{"compound": "HgInPSe", "space_group": "R3m", "method": "r²SCAN+rVV10", "distance between the nearest mercury and phosphorus atoms [Å]": 2.47, "distance between the nearest indium and phosphorus atoms [Å]": 2.55, "distance between the nearest indium and selenium atoms [Å]": 2.62}
{"compound": "brucite (Mg(OH)₂)", "method": "r²SCAN+rVV10", "distance between the nearest oxygen and hydrogen atoms [Å]": 0.96, "distance between the nearest magnesium and oxygen atoms [Å]": 2.09}
{"compound": "UAsSe", "space_group": "P4/nmm, no. 129", "method": "DFT (r2SCAN)", "minimum As–As interatomic distance [Å]": 2.83, "distance between the nearest uranium and selenium atoms [Å]": 2.97}
{"compound": "ZnC2S2O6F6", "space_group": "R-3", "method": "r²SCAN+rVV10", "distance between the nearest carbon and fluorine atoms [Å]": 1.33, "distance between the nearest sulfur and oxygen atoms [Å]": 1.46, "distance between the nearest zinc and oxygen atoms [Å]": 2.07}
{"compound": "Y₂Ti₂O₅S₂", "space_group": "I4/mmm, no. 139", "method": "DFT (r2SCAN)", "distance between the nearest titanium and oxygen atoms [Å]": 1.80, "distance between the nearest yttrium and oxygen atoms [Å]": 2.43, "distance between the nearest yttrium and sulfur atoms [Å]": 2.81}
{"compound": "La2MnAgAs2O2", "space_group": "P-4m2", "method": "DFT (r2SCAN)", "distance between the nearest lanthanum and oxygen atoms [Å]": 2.39, "distance between the nearest silver and arsenic atoms [Å]": 2.61, "distance between the nearest manganese and arsenic atoms [Å]": 2.61}
{"compound": "YSc₂N₃", "space_group": "P3̄m1, no. 164", "method": "DFT (r2SCAN)", "distance between the nearest scandium and nitrogen atoms [Å]": 2.29, "distance between the nearest yttrium and nitrogen atoms [Å]": 2.38}
{"compound": "BaNdMn2O5", "space_group": "P4/mmm", "method": "DFT (r2SCAN)", "distance between the nearest manganese and oxygen atoms [Å]": 2.00, "distance between the nearest neodymium and oxygen atoms [Å]": 2.49, "distance between the nearest barium and oxygen atoms [Å]": 2.81}
{"compound": "BiInO₄", "space_group": "P2/c, no. 13", "method": "DFT (r2SCAN)", "distance between the nearest bismuth and oxygen atoms [Å]": 2.05, "distance between the nearest indium and oxygen atoms [Å]": 2.14}
{"compound": "Fe₂O(SO₄)₂", "space_group": "C2/m, no. 12", "method": "r²SCAN+U", "distance between the nearest sulfur and oxygen atoms [Å]": 1.46, "distance between the nearest iron and oxygen atoms [Å]": 1.82}
{"compound": "double perovskite Sr₂GdSbO₆", "method": "DFT (r2SCAN)", "distance between the nearest antimony and oxygen atoms [Å]": 1.99, "distance between the nearest gadolinium and oxygen atoms [Å]": 2.27, "distance between the nearest strontium and oxygen atoms [Å]": 2.53}
{"compound": "Sr4Ta2O9", "space_group": "P63/m", "method": "DFT (r2SCAN)", "distance between the nearest tantalum and oxygen atoms [Å]": 1.89, "distance between the nearest strontium and oxygen atoms [Å]": 2.46}
{"compound": "NiAs-type CoS", "space_group": "P63/mmc", "method": "DFT (r2SCAN)", "distance between the nearest cobalt and sulfur atoms [Å]": 2.36}
{"compound": "Sc₂GeSe", "space_group": "R3̄m, no. 166", "method": "DFT (r2SCAN)", "distance between the nearest scandium and germanium atoms [Å]": 2.70, "distance between the nearest scandium and selenium atoms [Å]": 2.81}
{"compound": "ThCF", "space_group": "C2/m", "method": "DFT (r2SCAN)", "minimum C–C interatomic distance [Å]": 1.44, "distance between the nearest thorium and carbon atoms [Å]": 2.37, "distance between the nearest thorium and fluorine atoms [Å]": 2.52}
{"compound": "Gd₅V₂O₁₂", "space_group": "C2, no. 5", "method": "r²SCAN+U", "distance between the nearest vanadium and oxygen atoms [Å]": 1.75, "distance between the nearest gadolinium and oxygen atoms [Å]": 2.31}